DFT results

According to r2SCAN+rVV10, Cu(001)/GeO2(110) (rutile type) (remark: this method failed a lab check: a work of adhesion's change between two substrates) has a work of separation of 1.54 J/m2, a metal–substrate work of adhesion Wa (not exceeding 2σ_metal) of 1.54 J/m2 and a Young's contact angle of 104 degrees.
At the r2SCAN+rVV10 level, Hf(0001) on BeO(11−20) (wurtzite structure) (remark: this method failed a lab check: a work of adhesion's change between two substrates) shows a work of separation of 1.22 J/m2, a metal–substrate work of adhesion Wa (not exceeding 2σ_metal) of 1.22 J/m2 and a Young's contact angle of 116 degrees.
At the r2SCAN+rVV10 level, a film of NbAu2(10-10) on CaO(100), coincidence cell 2 (remark: this method failed a lab check: work of separation) shows a work of separation of 1.31 J/m2.
At the r2SCAN+rVV10 level, Fm-3m TiN(100) on Fm-3m TbTe(100) shows a work of separation of 1.19 J/m2, a shortest distance across the interface of 2.39 Å and a contact potential across the interface of -0.472 eV.
According to r2SCAN+rVV10, a film of BiOI(001) on BaWO4(001) has a work of separation of 0.320 J/m2, a shortest distance across the interface of 3.35 Å and an interfacial dipole shift of -0.234 eV.
At the r2SCAN+rVV10 level, a film of ZnSb2O6(101) on TeO3(01-12), coincidence cell 2 shows a work of separation of 2.27 J/m2, a shortest distance across the interface of 1.92 Å and an interfacial dipole shift of -1.12 eV.
At the r2SCAN+rVV10 level, a film of Pt(111) on hexagonal Co(0001), coincidence cell 3 shows a work of separation of 4.58 J/m2, a shortest distance across the interface of 2.42 Å and a contact potential across the interface of 0.759 eV.
At the r2SCAN+rVV10 level, C2/m TiO(20-1) on Fm-3m SrS(100), fit 2 (remark: this method failed a lab check: work of separation) shows a work of separation of 0.700 J/m2.
At the r2SCAN+rVV10 level, a film of K(100) on Pd3Sn(100) shows a work of separation of 1.41 J/m2, a shortest distance across the interface of 3.09 Å and a contact potential across the interface of -2.83 eV.
According to r2SCAN+rVV10, Fm-3m SrS(100) on P-4m2 AlInAs2(100) [zincblende (110)] has a work of separation of 0.393 J/m2, a shortest distance across the interface of 2.37 Å and an interfacial dipole shift of -1.38 eV.
According to r2SCAN+rVV10, a film of BeSe(110) on As2Se3(010) has a work of separation of 0.226 J/m2, a shortest distance across the interface of 3.38 Å and an interfacial dipole shift of 0.0122 eV.
According to r2SCAN+rVV10, a film of Si(110) on SiC2N4(110) has a work of separation of 0.882 J/m2, a shortest distance across the interface of 1.85 Å and an interfacial dipole shift of 0.613 eV.
At the r2SCAN+rVV10 level, a film of perovskite CaSnO3(100) on YScO3(001), coincidence cell 4 shows a work of separation of 3.15 J/m2, a shortest distance across the interface of 2.07 Å and an interfacial dipole shift of 0.266 eV.
At the r2SCAN+rVV10 level, a film of MoSi2(001) on YOF(0001) (remark: this method failed a lab check: work of separation) shows a work of separation of 0.319 J/m2.
At the r2SCAN+rVV10 level, Pm-3m HoHg(100) on Fm-3m CaO(100) (remark: this method failed a lab check: work of separation) shows a work of separation of 0.957 J/m2.
According to r2SCAN+rVV10, a film of InGaSb2(100) [zincblende (110)] on YF3(010) has a work of separation of 0.321 J/m2, a shortest distance across the interface of 2.61 Å and an interfacial dipole shift of 0.0791 eV.
According to r2SCAN+rVV10, P4/nmm TmOI(001) on Pm-3m SrTiO3(100) has a work of separation of 0.408 J/m2, a shortest distance across the interface of 3.19 Å and an interfacial dipole shift of -0.884 eV.
At the r2SCAN+rVV10 level, a film of SrCl2(111) on hexagonal BN(0001) shows a work of separation of 0.211 J/m2, a shortest distance across the interface of 3.26 Å and an interfacial dipole shift of 0.365 eV.
At the r2SCAN+rVV10 level, Fm-3m ScSe(100) on R-3m Sb(0001) shows a work of separation of 0.589 J/m2, a shortest distance across the interface of 3.07 Å and a contact potential across the interface of -0.853 eV.
At the r2SCAN+rVV10 level, a film of RbF(100) on monoclinic HfO2(111) shows a work of separation of 0.614 J/m2, a shortest distance across the interface of 2.02 Å and an interfacial dipole shift of -2.82 eV.
At the r2SCAN+rVV10 level, P42/mnm MgF2(100) on P63/mmc LiNbO2(0001) shows a work of separation of 0.358 J/m2, a shortest distance across the interface of 1.94 Å and an interfacial dipole shift of 1.20 eV.
According to r2SCAN+rVV10, a film of In(110) on CaMnO3(010) (remark: this method failed a lab check: work of separation) has a work of separation of 2.52 J/m2.
According to r2SCAN+rVV10, a film of ZnTe(110) on SrGd2O4(100), coincidence cell 2 has a work of separation of 0.407 J/m2, a shortest distance across the interface of 1.89 Å and an interfacial dipole shift of 1.39 eV.
According to r2SCAN+rVV10, a film of Cu(111) on Li3P(0001) (remark: this method failed a lab check: work of separation) has a work of separation of 1.14 J/m2.
At the r2SCAN+rVV10 level, Fm-3m RbF(100) on Pm-3m SrTiO3(100) shows a work of separation of 1.68 J/m2, a shortest distance across the interface of 2.09 Å and an interfacial dipole shift of -2.44 eV.
At the r2SCAN+rVV10 level, I-42d CuInS2(110) on P41212 MgAs4(100) shows a work of separation of 0.719 J/m2, a shortest distance across the interface of 2.36 Å and an interfacial dipole shift of 0.510 eV.
At the r2SCAN+rVV10 level, a film of TiC(100) on MgO(100), coincidence cell 2 (remark: this method failed a lab check: work of separation) shows a work of separation of 0.526 J/m2.
According to r2SCAN+rVV10, a film of cubic C(100) on AlInN2(100) [wurtzite (11-20)] has a work of separation of 4.39 J/m2 and a shortest distance across the interface of 1.30 Å.
At the r2SCAN+rVV10 level, a film of SrF2(111) on tetragonal HfO2(100), coincidence cell 2 shows a work of separation of 1.32 J/m2, a shortest distance across the interface of 2.14 Å and an interfacial dipole shift of -0.524 eV.
At the r2SCAN+rVV10 level, a film of Ca(110) on Ti2O3(01-12), coincidence cell 2 shows a work of separation of 1.56 J/m2, a shortest distance across the interface of 2.19 Å and a contact potential across the interface of 0.0354 eV.
At the r2SCAN+rVV10 level, a film of InVO4(001) on Zn2V2O7(110) shows a work of separation of 1.17 J/m2, a shortest distance across the interface of 1.99 Å and an interfacial dipole shift of -0.897 eV.
According to r2SCAN+rVV10, Fm-3m KI(110) on Fm-3m Cs2PtCl6(110), fit 2 has a work of separation of 0.337 J/m2, a shortest distance across the interface of 3.37 Å and an interfacial dipole shift of 0.0860 eV.